Relaxed structures from a DFT study of an adatom of Au on free-standing monolayer TiS3

They can include metastable forms and reference structures, such as a clean host or a free molecule. Learned potentials proposed many of the starting structures, and made any amorphous part.

A slab (AuS144Ti48, charge +2, net moment 1 μB), relaxed in r2SCAN+rVV10:
193
Lattice="20.407 0 0 0 20.027 0 0 0 22" pbc="T T F"
S 0.002 1.475 7.846
S 6.786 1.477 7.835
S 10.19 1.489 7.807
S 13.593 1.494 7.798
S 16.998 1.503 7.798
S 0.019 3.506 7.848
S 6.784 3.509 7.832
S 10.191 3.522 7.809
S 13.599 3.526 7.799
S 17.011 3.534 7.815
S 0.007 6.485 7.844
S 3.397 6.484 7.845
S 6.795 6.484 7.833
S 10.199 6.485 7.821
S 13.608 6.485 7.819
S 17.015 6.485 7.83
S 0.007 8.516 7.844
S 3.397 8.517 7.845
S 6.795 8.517 7.833
S 10.199 8.516 7.821
S 13.608 8.516 7.819
S 17.015 8.516 7.83
S 0.018 11.495 7.848
S 6.784 11.492 7.831
S 10.19 11.48 7.809
S 13.598 11.475 7.799
S 17.011 11.467 7.815
S 0.002 13.527 7.845
S 6.786 13.524 7.835
S 10.19 13.512 7.807
S 13.593 13.507 7.798
S 16.998 13.499 7.798
S 10.184 16.497 7.798
S 13.584 16.497 7.786
S 16.978 16.496 7.782
S 10.184 18.531 7.798
S 13.584 18.531 7.786
S 16.978 18.532 7.782
S 3.388 1.469 7.855
S 3.392 3.501 7.864
S 3.392 11.5 7.863
S 3.389 13.532 7.855
S 0 16.496 7.861
S 3.419 16.495 7.87
S 6.78 16.497 7.85
S 0 18.532 7.861
S 3.419 18.533 7.87
S 6.78 18.531 7.85
Ti 5.098 2.49 9.345
Ti 8.498 2.502 9.314
Ti 11.894 2.507 9.298
Ti 15.29 2.513 9.296
Ti 18.692 2.509 9.314
Ti 1.703 7.501 9.348
Ti 5.1 7.5 9.337
Ti 8.5 7.501 9.322
Ti 11.903 7.501 9.313
Ti 15.306 7.501 9.318
Ti 18.711 7.501 9.334
Ti 5.098 12.511 9.345
Ti 8.498 12.499 9.314
Ti 11.894 12.494 9.298
Ti 15.29 12.489 9.296
Ti 18.692 12.492 9.314
Ti 1.738 17.514 9.326
Ti 8.506 17.514 9.313
Ti 11.884 17.514 9.288
Ti 15.262 17.514 9.287
Ti 18.631 17.514 9.268
Ti 1.701 2.477 9.363
Ti 1.701 12.524 9.362
Ti 5.118 17.514 9.378
S 18.643 -0.001 10.169
S 5.096 4.994 10.243
S 8.499 5 10.223
S 11.901 5.001 10.214
S 15.304 5.001 10.218
S 18.712 4.994 10.237
S 5.096 10.007 10.243
S 8.499 10.002 10.223
S 11.901 10 10.214
S 15.304 10.001 10.218
S 18.712 10.007 10.237
S 8.52 15.008 10.204
S 11.902 15.007 10.187
S 15.284 15.005 10.18
S 18.644 15.002 10.169
S 8.52 20.02 10.204
S 11.902 20.021 10.187
S 15.284 20.023 10.18
S 1.701 4.98 10.254
S 1.701 10.022 10.254
S 5.1 15.003 10.27
S 1.71 15.068 10.285
S 1.71 19.96 10.285
S 5.1 20.024 10.27
S 3.41 2.476 11.13
S 6.812 2.498 11.098
S 10.206 2.499 11.075
S 13.596 2.498 11.067
S 16.984 2.497 11.074
S 20.391 2.473 11.106
S -0.001 7.501 11.108
S 3.405 7.501 11.11
S 6.805 7.501 11.099
S 10.206 7.501 11.085
S 13.603 7.501 11.083
S 17.004 7.501 11.094
S 3.41 12.525 11.13
S 6.812 12.503 11.098
S 10.206 12.502 11.075
S 13.596 12.503 11.067
S 16.984 12.505 11.074
S 20.391 12.528 11.105
S 6.823 17.514 11.106
S 10.207 17.514 11.073
S 13.588 17.514 11.06
S 16.974 17.514 11.062
S 20.369 17.514 11.092
S 3.395 17.514 11.175
Ti 20.27 15.06 11.908
Ti 20.27 19.969 11.908
Ti 6.84 0.017 11.98
Ti 10.209 0 11.969
Ti 0.003 4.993 12.022
Ti 3.403 4.993 12.023
Ti 6.807 5.002 12.001
Ti 10.205 5.001 11.986
Ti 13.602 5 11.983
Ti 17.003 4.999 11.994
Ti 0.003 10.008 12.022
Ti 3.403 10.009 12.023
Ti 6.807 9.999 12
Ti 10.205 10 11.986
Ti 13.602 10.001 11.983
Ti 17.003 10.002 11.993
Ti 6.84 14.984 11.98
Ti 10.209 15.002 11.969
Ti 13.575 15.01 11.958
Ti 16.93 15.015 11.959
Ti 13.575 20.019 11.958
Ti 16.93 20.014 11.959
Ti 3.431 0.004 12.092
Ti 3.431 14.997 12.092
Au 1.107 17.513 13.178
S 1.528 1.026 13.373
S 18.602 1.011 13.427
S 1.526 13.975 13.372
S 18.603 13.99 13.426
S 8.507 1.016 13.489
S 11.886 1.01 13.467
S 15.246 1.007 13.459
S 5.123 3.98 13.502
S 8.517 3.984 13.489
S 11.91 3.982 13.48
S 15.304 3.981 13.484
S 18.704 3.982 13.508
S 1.695 6.029 13.493
S 5.102 6.012 13.51
S 8.507 6.016 13.491
S 11.902 6.014 13.483
S 15.296 6.013 13.485
S 18.693 6.014 13.498
S 1.695 8.973 13.493
S 5.102 8.989 13.51
S 8.507 8.985 13.491
S 11.902 8.988 13.483
S 15.296 8.989 13.485
S 18.694 8.988 13.498
S 5.123 11.021 13.502
S 8.517 11.017 13.489
S 11.909 11.02 13.48
S 15.304 11.021 13.484
S 18.703 11.02 13.508
S 8.508 13.986 13.489
S 11.886 13.992 13.467
S 15.246 13.995 13.459
S 5.269 16.015 13.502
S 8.567 16.016 13.475
S 11.925 16.024 13.467
S 15.3 16.028 13.47
S 18.701 16.016 13.507
S 5.27 19.013 13.502
S 8.568 19.012 13.475
S 11.926 19.004 13.467
S 15.301 19.001 13.47
S 18.702 19.013 13.506
S 5.101 1.007 13.56
S 1.712 3.996 13.551
S 1.712 11.006 13.55
S 5.101 13.993 13.559
S 2.218 15.699 14.218
S 2.217 19.328 14.218

A slab (AuS144Ti48, charge +2, net moment 1 μB), relaxed in r2SCAN+rVV10:
193
Lattice="20.407 0 0 0 20.027 0 0 0 22" pbc="T T F"
S 6.793 11.479 7.836
S 10.204 11.477 7.822
S 13.616 11.479 7.836
S 6.802 13.512 7.83
S 10.204 13.51 7.823
S 13.607 13.512 7.83
S 10.203 16.517 7.82
S 10.203 18.551 7.836
S 0 1.482 7.886
S 3.397 1.481 7.882
S 6.798 1.484 7.871
S 10.203 1.487 7.863
S 13.608 1.484 7.87
S 17.01 1.482 7.881
S 0 3.514 7.892
S 3.394 3.513 7.883
S 6.796 3.515 7.87
S 10.203 3.519 7.866
S 13.611 3.516 7.869
S 17.013 3.513 7.882
S 0 6.493 7.885
S 3.393 6.486 7.881
S 6.795 6.48 7.866
S 10.204 6.478 7.859
S 13.613 6.48 7.866
S 17.015 6.486 7.881
S 0 8.525 7.884
S 3.396 8.517 7.873
S 6.798 8.511 7.863
S 10.204 8.51 7.858
S 13.609 8.512 7.863
S 17.011 8.517 7.873
S 0.001 11.502 7.892
S 3.386 11.484 7.873
S 17.022 11.484 7.873
S 0.001 13.533 7.889
S 3.397 13.516 7.852
S 17.011 13.516 7.852
S 0 16.505 7.896
S 3.392 16.507 7.886
S 6.785 16.51 7.854
S 13.621 16.511 7.852
S 17.014 16.507 7.885
S 0 18.537 7.906
S 3.394 18.54 7.892
S 6.787 18.543 7.855
S 13.619 18.543 7.854
S 17.013 18.54 7.89
Ti 5.111 12.498 9.341
Ti 8.507 12.495 9.321
Ti 11.901 12.495 9.321
Ti 15.297 12.498 9.341
Ti 8.508 17.527 9.33
Ti 11.898 17.528 9.329
Ti 1.701 2.498 9.385
Ti 5.102 2.5 9.372
Ti 8.503 2.502 9.362
Ti 11.904 2.502 9.361
Ti 15.305 2.5 9.372
Ti 18.706 2.498 9.384
Ti 1.7 7.508 9.381
Ti 5.1 7.502 9.367
Ti 8.502 7.497 9.355
Ti 11.905 7.497 9.355
Ti 15.307 7.502 9.367
Ti 18.708 7.508 9.381
Ti 1.713 12.511 9.377
Ti 18.695 12.511 9.377
Ti 1.71 17.516 9.385
Ti 5.11 17.522 9.374
Ti 15.297 17.523 9.372
Ti 18.697 17.517 9.384
S 8.503 10 10.244
S 11.905 10 10.244
S 5.121 14.998 10.237
S 8.516 15.01 10.203
S 11.893 15.01 10.203
S 15.288 14.999 10.236
S 1.699 5.004 10.283
S 5.1 5 10.274
S 8.502 4.999 10.266
S 11.905 4.999 10.266
S 15.307 5 10.274
S 18.708 5.004 10.283
S 1.696 10.028 10.288
S 5.099 10.006 10.262
S 15.309 10.007 10.262
S 18.712 10.028 10.288
S 1.74 15.036 10.264
S 18.667 15.035 10.262
S 1.697 20.013 10.299
S 5.099 20.017 10.275
S 8.502 20.022 10.256
S 11.904 20.022 10.255
S 15.307 20.018 10.274
S 18.71 20.013 10.298
S 3.406 2.497 11.147
S 6.806 2.496 11.135
S 10.203 2.495 11.129
S 13.601 2.496 11.135
S 17.001 2.498 11.147
S 0 7.515 11.15
S 3.405 7.512 11.142
S 6.805 7.504 11.129
S 10.204 7.5 11.123
S 13.603 7.504 11.129
S 17.003 7.512 11.142
S 3.428 12.523 11.13
S 6.818 12.504 11.102
S 10.204 12.5 11.091
S 13.591 12.504 11.102
S 16.981 12.523 11.131
S 6.821 17.517 11.113
S 10.203 17.515 11.099
S 13.585 17.517 11.112
S 0 2.499 11.156
S 0.001 12.54 11.156
S -0.001 17.499 11.181
S 3.4 17.511 11.171
S 17.005 17.512 11.168
Ti -0.001 15.07 11.885
Ti 3.403 5.007 12.048
Ti 6.804 5.003 12.038
Ti 10.204 5 12.033
Ti 13.603 5.003 12.037
Ti 17.004 5.007 12.047
Ti 3.407 10.017 12.046
Ti 6.809 10.004 12.02
Ti 10.204 10.001 12.011
Ti 13.599 10.005 12.02
Ti 17.001 10.017 12.046
Ti 6.862 14.987 11.983
Ti 10.204 14.989 11.981
Ti 13.546 14.987 11.983
Ti 3.509 15.051 12.028
Ti 16.898 15.052 12.026
Ti 6.811 20.02 12.033
Ti 10.203 20.016 12.022
Ti 13.595 20.02 12.032
Ti -0.001 0.024 12.068
Ti 3.416 0.005 12.052
Ti 16.99 0.005 12.051
Ti 0 5.009 12.055
Ti 0.001 10.017 12.07
S 1.744 14.029 13.382
S 18.661 14.032 13.385
S 5.123 1.023 13.53
S 8.512 1.004 13.525
S 11.894 1.004 13.525
S 15.283 1.023 13.529
S 1.702 3.99 13.544
S 5.104 3.997 13.547
S 8.505 3.984 13.532
S 11.903 3.984 13.531
S 15.303 3.997 13.547
S 18.705 3.99 13.545
S 5.109 6.029 13.531
S 8.506 6.017 13.533
S 11.901 6.017 13.533
S 15.298 6.029 13.53
S 1.705 8.986 13.528
S 5.108 9.009 13.542
S 8.507 8.99 13.515
S 11.901 8.99 13.515
S 15.3 9.008 13.541
S 18.703 8.987 13.529
S 5.123 11.041 13.514
S 8.511 11.022 13.51
S 11.897 11.022 13.51
S 15.285 11.041 13.515
S 5.121 14.027 13.543
S 8.515 13.982 13.502
S 11.892 13.982 13.501
S 15.285 14.027 13.541
S 8.549 16.015 13.475
S 11.861 16.016 13.475
S 5.277 16.052 13.466
S 15.134 16.053 13.466
S 8.505 18.998 13.526
S 11.902 18.998 13.526
S 1.715 1.027 13.559
S 18.69 1.027 13.559
S 1.705 6.022 13.552
S 18.702 6.022 13.551
S 1.716 11.021 13.58
S 18.693 11.022 13.579
S 1.702 19.017 13.561
S 5.101 19.017 13.555
S 15.305 19.017 13.554
S 18.703 19.018 13.56
Au 0.008 16.545 14.129
S 2.216 15.886 14.18
S 18.2 15.897 14.169

A slab (AuS144Ti48, charge +1), relaxed in r2SCAN+rVV10:
193
Lattice="20.407 0 0 0 20.027 0 0 0 22" pbc="T T F"
S 6.801 1.494 7.832
S 10.204 1.495 7.826
S 13.607 1.494 7.833
S 6.795 3.529 7.838
S 10.205 3.529 7.825
S 13.615 3.528 7.838
S 10.202 16.481 7.839
S 10.203 18.515 7.825
S 0 1.474 7.891
S 3.397 1.492 7.853
S 17.011 1.492 7.853
S 0.001 3.507 7.889
S 3.388 3.525 7.873
S 17.021 3.525 7.873
S 0 6.481 7.887
S 3.395 6.489 7.876
S 6.798 6.495 7.865
S 10.203 6.496 7.861
S 13.609 6.494 7.865
S 17.011 6.489 7.875
S 0 8.514 7.886
S 3.393 8.522 7.883
S 6.795 8.528 7.869
S 10.204 8.529 7.861
S 13.613 8.527 7.869
S 17.015 8.522 7.883
S 0 11.49 7.894
S 3.393 11.492 7.885
S 6.795 11.49 7.872
S 10.202 11.486 7.869
S 13.61 11.489 7.871
S 17.013 11.491 7.884
S 0 13.523 7.89
S 3.396 13.525 7.886
S 6.798 13.523 7.874
S 10.203 13.519 7.866
S 13.608 13.522 7.873
S 17.01 13.524 7.885
S 0 16.495 7.908
S 3.393 16.492 7.894
S 6.785 16.489 7.858
S 13.619 16.488 7.856
S 17.013 16.491 7.892
S 0.001 18.527 7.896
S 3.394 18.526 7.889
S 6.785 18.523 7.859
S 13.621 18.522 7.856
S 17.014 18.525 7.886
Ti 5.112 2.51 9.345
Ti 8.508 2.511 9.326
Ti 11.901 2.511 9.326
Ti 15.297 2.51 9.345
Ti 8.509 17.504 9.335
Ti 11.898 17.503 9.334
Ti 1.714 2.498 9.378
Ti 18.695 2.498 9.378
Ti 1.7 7.499 9.385
Ti 5.101 7.505 9.371
Ti 8.502 7.51 9.36
Ti 11.905 7.51 9.36
Ti 15.307 7.505 9.371
Ti 18.707 7.499 9.385
Ti 1.701 12.506 9.39
Ti 5.102 12.505 9.378
Ti 8.503 12.504 9.367
Ti 11.903 12.503 9.366
Ti 15.304 12.504 9.376
Ti 18.706 12.506 9.389
Ti 1.71 17.516 9.389
Ti 5.11 17.51 9.38
Ti 15.296 17.508 9.376
Ti 18.697 17.516 9.387
S 5.12 0.009 10.235
S 15.289 0.008 10.233
S 8.503 5.006 10.242
S 11.905 5.006 10.242
S 8.516 20.023 10.202
S 11.894 20.023 10.202
S 1.696 4.979 10.285
S 5.099 5 10.26
S 15.309 4.999 10.26
S 18.712 4.979 10.285
S 1.698 10.001 10.283
S 5.099 10.006 10.273
S 8.501 10.007 10.264
S 11.905 10.007 10.264
S 15.308 10.005 10.272
S 18.709 10.001 10.283
S 1.696 15.019 10.298
S 5.098 15.016 10.275
S 8.501 15.011 10.253
S 11.905 15.011 10.252
S 15.308 15.015 10.272
S 18.71 15.018 10.297
S 1.741 20 10.257
S 18.666 20.001 10.255
S 3.426 2.484 11.134
S 6.816 2.502 11.107
S 10.204 2.505 11.097
S 13.592 2.501 11.108
S 16.983 2.483 11.134
S 3.404 7.494 11.147
S 6.804 7.502 11.135
S 10.204 7.505 11.129
S 13.603 7.501 11.135
S 17.004 7.494 11.147
S 6.805 12.51 11.141
S 10.203 12.511 11.135
S 13.601 12.51 11.14
S 6.82 17.515 11.119
S 10.203 17.517 11.106
S 13.587 17.514 11.118
S 0.001 2.468 11.157
S 0 7.491 11.155
S -0.001 12.506 11.161
S 3.404 12.508 11.153
S 17.002 12.507 11.152
S -0.002 17.534 11.184
S 3.397 17.522 11.176
S 17.007 17.52 11.172
Ti 20.404 19.966 11.872
Ti 6.863 0.021 11.982
Ti 10.204 0.017 11.98
Ti 13.546 0.019 11.983
Ti 3.407 4.99 12.044
Ti 6.809 5.003 12.018
Ti 10.204 5.007 12.01
Ti 13.599 5.002 12.019
Ti 17.001 4.99 12.044
Ti 3.403 9.997 12.047
Ti 6.804 10.003 12.037
Ti 10.203 10.006 12.032
Ti 13.602 10.003 12.036
Ti 17.003 9.997 12.047
Ti 6.812 15.012 12.033
Ti 10.203 15.016 12.021
Ti 13.594 15.012 12.031
Ti 16.989 14.997 12.05
Ti 3.509 19.983 12.024
Ti 16.897 19.98 12.021
Ti 0.001 4.99 12.067
Ti 0 9.994 12.055
Ti -0.001 14.976 12.067
Ti 3.416 14.998 12.052
S 1.739 0.975 13.378
S 18.662 0.967 13.385
S 5.116 0.98 13.545
S 8.513 1.025 13.503
S 11.892 1.025 13.503
S 15.288 0.98 13.54
S 5.124 3.964 13.513
S 8.511 3.984 13.511
S 11.897 3.983 13.511
S 15.285 3.964 13.514
S 1.705 6.019 13.528
S 5.107 5.998 13.543
S 8.507 6.017 13.516
S 11.901 6.017 13.516
S 15.301 5.998 13.542
S 18.703 6.016 13.531
S 5.109 8.976 13.532
S 8.506 8.989 13.534
S 11.901 8.989 13.534
S 15.298 8.976 13.532
S 1.701 11.015 13.546
S 5.103 11.009 13.549
S 8.504 11.022 13.532
S 11.903 11.022 13.532
S 15.303 11.009 13.548
S 18.705 11.013 13.548
S 5.123 13.982 13.531
S 8.512 14.002 13.527
S 11.894 14.001 13.526
S 15.282 13.981 13.53
S 8.505 16.036 13.527
S 11.902 16.036 13.526
S 5.281 18.981 13.465
S 8.552 19.018 13.476
S 11.862 19.017 13.476
S 15.136 18.979 13.465
S 1.716 3.983 13.579
S 18.693 3.981 13.576
S 1.705 8.982 13.555
S 18.701 8.98 13.552
S 1.714 13.976 13.562
S 18.689 13.974 13.56
S 1.702 16.013 13.562
S 5.1 16.016 13.557
S 15.306 16.015 13.555
S 18.703 16.011 13.562
Au 0.013 18.474 14.111
S 2.22 19.146 14.175
S 18.206 19.122 14.161

A slab (AuS144Ti48, charge +1, net moment 2 μB), relaxed in r2SCAN+rVV10:
193
Lattice="20.407 0 0 0 20.027 0 0 0 22" pbc="T T F"
S 6.801 1.489 7.841
S 10.205 1.491 7.833
S 13.608 1.489 7.842
S 6.794 3.522 7.845
S 10.205 3.524 7.832
S 13.616 3.522 7.845
S 10.203 16.481 7.842
S 10.204 18.515 7.83
S 0.001 1.468 7.9
S 3.397 1.485 7.863
S 17.012 1.486 7.863
S 0.001 3.5 7.895
S 3.389 3.518 7.878
S 17.02 3.519 7.879
S 0 6.477 7.892
S 3.396 6.485 7.882
S 6.798 6.49 7.871
S 10.204 6.492 7.867
S 13.609 6.49 7.871
S 17.012 6.484 7.882
S 0.001 8.51 7.891
S 3.394 8.518 7.887
S 6.796 8.523 7.874
S 10.204 8.524 7.867
S 13.612 8.523 7.874
S 17.015 8.517 7.887
S 0 11.49 7.899
S 3.393 11.491 7.89
S 6.796 11.488 7.877
S 10.203 11.485 7.873
S 13.61 11.487 7.876
S 17.013 11.49 7.889
S 0 13.523 7.894
S 3.397 13.524 7.89
S 6.799 13.521 7.879
S 10.203 13.517 7.872
S 13.607 13.52 7.878
S 17.009 13.523 7.889
S 0 16.495 7.912
S 3.392 16.491 7.896
S 6.787 16.488 7.86
S 13.619 16.488 7.858
S 17.015 16.491 7.895
S 0 18.527 7.903
S 3.394 18.525 7.893
S 6.788 18.522 7.862
S 13.619 18.521 7.86
S 17.014 18.525 7.892
Ti 8.507 2.506 9.334
Ti 11.902 2.506 9.334
Ti 8.508 17.504 9.34
Ti 11.899 17.504 9.339
Ti 1.713 2.49 9.386
Ti 5.11 2.502 9.354
Ti 15.299 2.502 9.354
Ti 18.696 2.491 9.385
Ti 1.7 7.495 9.39
Ti 5.1 7.501 9.376
Ti 8.502 7.505 9.366
Ti 11.905 7.505 9.366
Ti 15.308 7.501 9.376
Ti 18.708 7.495 9.39
Ti 1.7 12.507 9.394
Ti 5.102 12.505 9.382
Ti 8.503 12.502 9.372
Ti 11.904 12.502 9.371
Ti 15.305 12.504 9.381
Ti 18.706 12.507 9.393
Ti 1.71 17.517 9.395
Ti 5.109 17.51 9.381
Ti 15.297 17.509 9.378
Ti 18.697 17.516 9.394
S 5.122 0.001 10.248
S 15.287 0 10.247
S 8.517 20.02 10.215
S 11.892 20.02 10.215
S 1.697 4.978 10.294
S 5.099 4.998 10.27
S 8.503 5.004 10.253
S 11.905 5.004 10.253
S 15.309 4.998 10.27
S 18.712 4.979 10.294
S 1.699 10 10.29
S 5.1 10.003 10.281
S 8.502 10.004 10.274
S 11.905 10.004 10.274
S 15.307 10.003 10.281
S 18.708 10 10.29
S 1.697 15.016 10.305
S 5.099 15.011 10.282
S 8.502 15.007 10.263
S 11.904 15.007 10.262
S 15.306 15.01 10.28
S 18.71 15.015 10.304
S 1.741 19.996 10.273
S 18.665 19.997 10.271
S 3.424 2.483 11.139
S 6.816 2.502 11.111
S 10.205 2.505 11.1
S 13.593 2.502 11.112
S 16.985 2.483 11.14
S 3.405 7.493 11.149
S 6.805 7.5 11.137
S 10.204 7.504 11.131
S 13.603 7.5 11.137
S 17.003 7.493 11.149
S 6.806 12.506 11.143
S 10.203 12.508 11.137
S 13.601 12.506 11.142
S 6.821 17.511 11.12
S 10.204 17.513 11.107
S 13.587 17.511 11.119
S 0.001 2.469 11.165
S 0 7.49 11.157
S 0 12.504 11.163
S 3.406 12.505 11.154
S 17.001 12.504 11.153
S 0 17.53 11.187
S 3.404 17.517 11.176
S 17.001 17.516 11.174
Ti 20.404 19.974 11.897
Ti 6.858 0.018 11.992
Ti 10.205 0.015 11.99
Ti 13.552 0.017 11.993
Ti 6.808 4.997 12.026
Ti 10.204 5.001 12.018
Ti 13.6 4.997 12.026
Ti 6.804 10.001 12.043
Ti 10.204 10.003 12.039
Ti 13.603 10.001 12.042
Ti 6.811 15.012 12.039
Ti 10.203 15.016 12.027
Ti 13.595 15.012 12.037
Ti 3.501 19.982 12.044
Ti 16.907 19.98 12.042
Ti 0.001 4.985 12.074
Ti 3.406 4.985 12.051
Ti 17.003 4.985 12.051
Ti 0 9.995 12.059
Ti 3.403 9.996 12.052
Ti 17.004 9.996 12.052
Ti -0.001 14.981 12.073
Ti 3.416 15 12.057
Ti 16.99 14.999 12.055
S 1.742 0.983 13.407
S 18.662 0.978 13.413
S 8.516 1.021 13.516
S 11.892 1.02 13.516
S 5.123 3.96 13.52
S 8.511 3.979 13.517
S 11.898 3.979 13.517
S 15.286 3.961 13.521
S 1.704 6.018 13.534
S 8.507 6.012 13.524
S 11.902 6.012 13.524
S 15.302 5.994 13.55
S 18.704 6.016 13.536
S 5.108 8.974 13.538
S 8.506 8.986 13.54
S 11.901 8.986 13.54
S 15.299 8.974 13.538
S 8.505 11.02 13.538
S 11.903 11.02 13.538
S 5.122 13.981 13.537
S 8.511 14.001 13.533
S 11.895 14 13.532
S 15.283 13.981 13.536
S 8.505 16.035 13.532
S 11.902 16.035 13.532
S 5.277 18.979 13.48
S 8.549 19.015 13.486
S 11.863 19.015 13.486
S 15.136 18.979 13.482
S 5.125 0.977 13.56
S 15.281 0.978 13.558
S 1.716 3.982 13.587
S 18.693 3.98 13.585
S 5.107 5.994 13.55
S 1.705 8.981 13.558
S 18.702 8.98 13.557
S 1.702 11.014 13.551
S 5.104 11.007 13.554
S 15.303 11.008 13.553
S 18.705 11.013 13.552
S 1.714 13.976 13.566
S 18.689 13.975 13.565
S 1.703 16.013 13.568
S 5.101 16.015 13.561
S 15.305 16.015 13.559
S 18.701 16.012 13.567
Au 0.009 18.467 14.12
S 2.217 19.14 14.17
S 18.202 19.124 14.16

A slab (AuS144Ti48, net moment 1 μB), relaxed in r2SCAN+rVV10:
193
Lattice="20.407 0 0 0 20.027 0 0 0 22" pbc="T T F"
S 6.799 1.491 7.837
S 10.204 1.492 7.829
S 13.608 1.491 7.837
S 6.792 3.526 7.841
S 10.203 3.527 7.829
S 13.613 3.526 7.841
S 10.201 16.482 7.838
S 10.202 18.517 7.827
S 0 1.473 7.894
S 3.395 1.489 7.858
S 17.011 1.489 7.858
S -0.001 3.506 7.887
S 3.388 3.523 7.872
S 17.017 3.524 7.873
S 0 6.48 7.888
S 3.395 6.488 7.877
S 6.797 6.493 7.867
S 10.203 6.494 7.863
S 13.609 6.492 7.867
S 17.011 6.487 7.877
S -0.001 8.514 7.886
S 3.392 8.522 7.883
S 6.795 8.527 7.87
S 10.203 8.528 7.863
S 13.611 8.526 7.87
S 17.013 8.521 7.883
S 0 11.492 7.895
S 3.392 11.493 7.886
S 6.794 11.49 7.873
S 10.202 11.486 7.869
S 13.61 11.489 7.872
S 17.013 11.492 7.885
S -0.001 13.526 7.892
S 3.396 13.527 7.888
S 6.797 13.524 7.876
S 10.202 13.52 7.868
S 13.608 13.523 7.875
S 17.009 13.526 7.887
S -0.001 16.497 7.911
S 3.389 16.494 7.894
S 6.784 16.49 7.857
S 13.617 16.489 7.854
S 17.015 16.492 7.891
S -0.001 18.531 7.9
S 3.392 18.529 7.892
S 6.786 18.525 7.86
S 13.618 18.524 7.857
S 17.013 18.527 7.889
Ti 8.505 2.508 9.332
Ti 11.901 2.508 9.332
Ti 8.507 17.505 9.339
Ti 11.898 17.505 9.338
Ti 1.711 2.497 9.381
Ti 5.108 2.506 9.352
Ti 15.298 2.506 9.352
Ti 18.694 2.497 9.381
Ti 1.699 7.499 9.388
Ti 5.099 7.504 9.374
Ti 8.501 7.508 9.364
Ti 11.904 7.508 9.364
Ti 15.307 7.503 9.374
Ti 18.707 7.498 9.388
Ti 1.7 12.509 9.394
Ti 5.101 12.507 9.381
Ti 8.502 12.505 9.37
Ti 11.903 12.505 9.369
Ti 15.304 12.506 9.379
Ti 18.705 12.508 9.393
Ti 1.708 17.52 9.395
Ti 5.108 17.512 9.381
Ti 15.296 17.51 9.377
Ti 18.695 17.519 9.393
S 5.119 0.005 10.24
S 15.286 0.004 10.239
S 8.502 5.006 10.244
S 11.905 5.006 10.244
S 8.515 20.023 10.206
S 11.891 20.022 10.207
S 1.695 4.982 10.286
S 5.097 5.001 10.261
S 15.309 5.001 10.262
S 18.711 4.982 10.286
S 1.698 10.002 10.284
S 5.098 10.006 10.274
S 8.501 10.007 10.265
S 11.905 10.006 10.265
S 15.307 10.005 10.273
S 18.708 10.002 10.283
S 1.695 15.019 10.3
S 5.096 15.014 10.275
S 8.5 15.009 10.254
S 11.904 15.009 10.254
S 15.307 15.012 10.273
S 18.71 15.018 10.299
S 1.739 20.002 10.263
S 18.663 20.002 10.261
S 3.421 2.487 11.138
S 6.813 2.504 11.111
S 10.203 2.507 11.1
S 13.593 2.504 11.111
S 16.986 2.487 11.138
S 3.403 7.496 11.148
S 6.803 7.502 11.136
S 10.203 7.506 11.13
S 13.603 7.502 11.136
S 17.003 7.495 11.148
S 6.804 12.509 11.142
S 10.203 12.51 11.137
S 13.601 12.509 11.142
S 6.818 17.513 11.121
S 10.202 17.515 11.107
S 13.587 17.512 11.12
S 0 2.473 11.161
S 0 7.493 11.155
S -0.001 12.506 11.163
S 3.404 12.507 11.155
S 17.001 12.507 11.153
S 3.4 17.521 11.178
S 17.001 17.518 11.174
S 20.405 17.534 11.188
Ti 20.402 19.978 11.883
Ti 6.857 0.021 11.986
Ti 10.203 0.018 11.984
Ti 13.55 0.019 11.987
Ti 3.405 4.988 12.044
Ti 6.807 5 12.019
Ti 10.203 5.004 12.01
Ti 13.599 5 12.019
Ti 17.001 4.988 12.044
Ti 3.402 9.998 12.046
Ti 6.803 10.004 12.036
Ti 10.203 10.006 12.031
Ti 13.602 10.003 12.036
Ti 17.003 9.998 12.046
Ti 6.81 15.015 12.032
Ti 10.202 15.019 12.02
Ti 13.594 15.015 12.031
Ti 16.989 15 12.049
Ti 3.5 19.985 12.035
Ti 16.903 19.981 12.033
Ti 0 4.989 12.066
Ti -0.001 9.995 12.054
Ti -0.002 14.98 12.069
Ti 3.415 15.001 12.052
S 1.74 0.984 13.4
S 18.658 0.976 13.407
S 8.514 1.024 13.512
S 11.89 1.024 13.512
S 5.122 3.963 13.515
S 8.51 3.981 13.512
S 11.897 3.981 13.512
S 15.285 3.962 13.515
S 1.703 6.021 13.529
S 5.104 5.997 13.546
S 8.505 6.015 13.52
S 11.9 6.015 13.52
S 15.301 5.997 13.546
S 18.704 6.019 13.531
S 5.108 8.975 13.533
S 8.505 8.988 13.535
S 11.9 8.988 13.534
S 15.297 8.976 13.533
S 1.701 11.017 13.547
S 8.503 11.023 13.534
S 11.902 11.023 13.534
S 15.303 11.01 13.549
S 18.705 11.015 13.548
S 5.123 13.982 13.533
S 8.511 14.002 13.528
S 11.893 14.002 13.527
S 15.28 13.982 13.532
S 8.504 16.038 13.528
S 11.902 16.038 13.528
S 5.278 18.981 13.474
S 8.549 19.018 13.481
S 11.861 19.017 13.481
S 15.134 18.98 13.476
S 5.121 0.98 13.557
S 15.281 0.98 13.553
S 1.715 3.984 13.582
S 18.692 3.982 13.579
S 1.704 8.982 13.556
S 18.701 8.981 13.554
S 5.102 11.01 13.55
S 1.714 13.976 13.565
S 18.686 13.974 13.562
S 1.703 16.015 13.565
S 5.1 16.017 13.558
S 15.306 16.017 13.556
S 18.702 16.012 13.566
Au 0.013 18.475 14.114
S 2.22 19.144 14.173
S 18.203 19.118 14.152
